We ran B3LYP-D4/C-PCM with no outer waters on [WO2(C4H4O5)(OH)]− in water (distorted octahedral, singlet, ligand bound by 1 alcohol O and 2 carboxyl O, protonated at carboxyl O; ligand, in any protonation state: L-malate) and found that its bond length from W to the ligand's alcohol O is 1.953 Å, its shortest bond length from W to the ligand's carboxyl O is 2.183 Å, its longest bond length from W to the ligand's carboxyl O is 2.525 Å, its shortest bond length from W to oxo is 1.740 Å, its longest bond length from W to oxo is 1.749 Å and its bond length from W to hydroxide is 1.932 Å.